Simulation summary

Calculations on aluminum replacing silicon in quartz (SiO2) (P3221, no. 154) (charge +1, spin 1, about C2 symmetry, nucleus: O with 1 Si at 1.69 Å and 1 Al at 1.80 Å, with the most spin, mean of 2 alike) with HSE06 (remark: HSE06, which gave the structure, may spread the hole too far) yield a ¹⁷O principal hyperfine coupling constant (smallest in magnitude) of 34.1 MHz, an intermediate-magnitude principal value of the ¹⁷O hyperfine tensor of 34.6 MHz, a ¹⁷O A-tensor eigenvalue of largest magnitude of -135 MHz and a core correction A1c to the ¹⁷O Fermi-contact hyperfine coupling of 47.3 MHz.